DFT results

Crystal, Symmetry, Case, Method, Result
trigonal In3GaAl2N6, P3m1, ε_biax = -1.2% in the (0001) plane, GGA-PBEsol, minimum optical phonon frequency ω_min at the Γ point (imaginary modes negative) 51.74 cm-1
cubic magnesium hexafluorozirconate, -, -, HSE06+BSE, binding energy E_bind of the lowest momentum-direct exciton 3.655 eV; EX (lowest bright state) 6.585 eV; refractive index n at 589 nm with electron-hole interaction 1.484